Simulation summary

Q: What does r2SCAN meta-GGA give for a Ga atom (with a share of the trapped electrons; neighbours O at 1.91, 1.93 and 1.95 Å; nearest metal Ga at 2.45 Å; 1.14 Å from the defect) at an O vacancy with one H 2.5 Å away (charge -1; as H on metal; the missing O was bonded to 3 Ga; the metals nearest to the vacant site are Ga at 1.1 Å, Ga at 1.6 Å, Ga at 2.5 Å, Ga at 3.1 Å and Ga at 3.4 Å) in amorphous form of Ga$_2$O$_3$ (remark: such values missed their lab check; a learned potential made the glass; metals trap two of the electrons)?
A: The ⁷¹Ga C_Q is -15.6 MHz and the asymmetry parameter of the nuclear quadrupole interaction is 0.63.

Q: What does r2SCAN meta-GGA give for a Ga atom (bonded to 5 O; to 4 O without the defect; 2.49 Å from the defect) at interstitial H (charge +1; as a hydroxyl; nearest metals Zn at 2.5 Å, Ga at 2.5 Å, Ga at 2.5 Å, Ga at 2.6 Å and Zn at 2.8 Å) in amorphous Ga-Zn-O with Ga:Zn = 1:1 (remark: such values missed their lab check; a learned potential made the glass; includes a lasting rearrangement of the glass)?
A: The ⁷¹Ga C_Q is 23.9 MHz and the asymmetry parameter of the nuclear quadrupole interaction is 0.77.